Simulation summary

At the vdW-DF2 level, NH2 adsorbed on bare Ag(111) (coverage 0.87 per nm², intact) shows a shortest bond from adsorbate N to surface Ag of 2.28 Å.